Simulation summary

formula & case & functional & remark & transition-state energy above the adsorbed reactants [eV] & E$_{TS}$ relative to the separated reactants [eV] & reverse barrier from the adsorbed products [eV] \\
\hline
SiO$_2$(101) (α-cristobalite, 4.9 single silanols/nm²) & reaction O-B(NMe2)2* + H2O → O-B(NMe2)(OH)* + HNMe2 (co-reactant's ligand exchange; following O-H* + B(NMe2)3 → O-B(NMe2)2* + HNMe2; the grafted B is bonded to one O of the surface), calculated in a cell of 1.63 square nanometers & HSE06-D3(BJ)//r²SCAN+rVV10 & r2SCAN+rVV10 missed its lab check on barriers; a lower path may exist & 0.98 & 0.24 & 1.10 \\